Simulation summary

## a-InGaZnO$_4$ (cooling rate 3 K/ps), O atom (bonded to 1 In and 2 Ga at 1.90 to 2.11 Å), defect-free, quenched sample 1
HSE06 on r2SCAN geometries results
remark: such values missed their lab check; a learned potential made the glass
quadrupole coupling C_Q of ¹⁷O: 4.24 MHz

## a-InZnO (In:Zn = 1:1), O atom (bonded to 3 In and 1 Zn; 3.02 Å from the defect) at interstitial H (charge -1; as a hydroxyl; nearest metals In at 2.6 Å, In at 2.7 Å, In at 2.7 Å, Zn at 2.9 Å and Zn at 3.1 Å)
LAK on r2SCAN geometries results
remark: such values missed their lab check; a learned potential made the glass; metals trap two of the electrons, and in HSE06 such forms are almost never as stable as charge +1; includes a lasting rearrangement of the glass
quadrupole coupling C_Q of ¹⁷O: -1.87 MHz

## amorphous 1:2:1 indium-gallium-zinc oxide, O atom (neighbours Ga at 1.86 Å (which has 3 O), Ga at 1.89 Å (5 O), Zn at 1.93 Å (4 O); 2.48 Å from the defect) at an O vacancy (charge 0; the missing O was bonded to 2 Ga and 1 Zn; nearest metals Ga at 1.5 Å, Ga at 1.6 Å, Zn at 2.1 Å, Zn at 3.4 Å and Ga at 3.5 Å)
LAK on r2SCAN geometries results
remark: such values missed their lab check; a learned potential made the glass; the sign means little, as η is near 1
quadrupole coupling C_Q of ¹⁷O: -5.18 MHz
field-gradient asymmetry η: 0.98

## amorphous In-Ga-Zn oxide (In:Ga:Zn = 5:1:3), O atom (bonded to 2 In and 2 Zn; 3.95 Å from the defect) at interstitial H (charge -1; as a hydroxyl; nearest metals Zn at 2.4 Å, Ga at 2.5 Å, In at 2.6 Å, In at 2.7 Å and In at 2.8 Å)
r2SCAN results
remark: such values missed their lab check; a learned potential made the glass; metals trap two of the electrons, and in HSE06 such forms are almost never as stable as charge +1
quadrupole coupling C_Q of ¹⁷O: 3.32 MHz
field-gradient asymmetry η: 0.50

## amorphous In-Ga-Zn oxide (In:Ga:Zn = 2:2:1), O atom (bonded to 1 In and 2 Ga; 3.34 Å from the defect) at interstitial H (charge -1; as a hydroxyl; nearest metals Ga at 2.3 Å, Ga at 2.8 Å, In at 2.9 Å, Zn at 2.9 Å and In at 3.3 Å)
r2SCAN results
remark: such values missed their lab check; a learned potential made the glass; metals trap two of the electrons, and in HSE06 such forms are almost never as stable as charge +1; includes a lasting rearrangement of the glass
quadrupole coupling C_Q of ¹⁷O: 5.04 MHz
field-gradient asymmetry η: 0.73

## amorphous In-Ga-Zn oxide (In:Ga:Zn = 3:1:2), O atom (bonded to 1 In and 2 Ga; 2.56 Å from the defect) at an O vacancy holding two H (charge 0; as two H on metals; the missing O was bonded to 2 In and 1 Ga; nearest metals Ga at 1.8 Å, In at 2.1 Å, In at 2.4 Å, Ga at 3.4 Å and Zn at 3.5 Å)
LAK on r2SCAN geometries results
remark: such values missed their lab check; a learned potential made the glass
quadrupole coupling C_Q of ¹⁷O: 5.06 MHz

## amorphous In-Ga-Zn oxide (In:Ga:Zn = 4:2:3), O atom (bonded to 1 In, 1 Ga and 2 Zn; 2.89 Å from the defect) at an O vacancy holding two H (charge +2; as one H on metal and a hydroxyl; the missing O was bonded to 4 In; nearest metals In at 2.1 Å, In at 2.3 Å, In at 2.6 Å, In at 2.6 Å and In at 3.3 Å)
LAK on r2SCAN geometries results
remark: such values missed their lab check; a learned potential made the glass
quadrupole coupling C_Q of ¹⁷O: -2.44 MHz

## amorphous 1:1:2 indium-gallium-zinc oxide, O atom (bonded to 1 Ga and 2 Zn; to 1 In, 1 Ga and 2 Zn without the defect; 3.04 Å from the defect) at an O vacancy holding two H (charge +2; as one H on metal and a hydroxyl; the missing O was bonded to 3 In and 1 Zn; nearest metals Zn at 1.9 Å, In at 2.0 Å, In at 2.3 Å, In at 2.9 Å and Zn at 3.7 Å)
HSE06 on r2SCAN geometries results
remark: such values missed their lab check; a learned potential made the glass
quadrupole coupling C_Q of ¹⁷O: 3.00 MHz